First-principles data

Q: What does r2SCAN+rVV10 give for Te substituting for I (site 2 of 5) in CdI2 (P-3m1) (1 in 30) (remark: doubtful: it includes the strain energy of another functional's geometry)?
A: The substitutional energy is 2.10 eV.